Simulation summary

Formula & Space group & System & Functional & Remark & Result \\
\hline
barium lithium orthosilicate & I$\bar{4}$2m, no. 121 & +2% biaxial strain in (100), no Poisson relaxation & hybrid DFT (HSE06) & - & theoretical smallest direct gap 6.303 eV; hole mass (harmonic mean over directions) 1.274 m_e; median energy of the optical transitions 12.43 eV \\
Fe-Al-Zn compound Fe$_9$Al$_2$Zn & P$\bar{3}$m1, no. 164 & - & hybrid DFT (HSE06) & doubtful & formation energy -0.09 eV/atom \\
cesium sodium bromide (CsNaBr$_2$) & P4/nmm, no. 129 & +0.75% isotropic strain within the (001) plane & hybrid DFT (HSE06) & - & lattice constant a 5.498 Å; lattice constant c 10.59 Å; density 3.276 g/cm³; mean distance to the nearest neighbour 3.014 Å; shortest distance from Na to its first shell of neighbours 2.794 Å; longest distance from Na to its first shell of neighbours 2.897 Å \\
barium magnesium lead oxide (Ba$_6$MgPbO$_2$) & Fm$\bar{3}$m, no. 225 & +1% isotropic strain within the (001) plane & hybrid DFT (HSE06) & - & volume 34.2 Å³/atom \\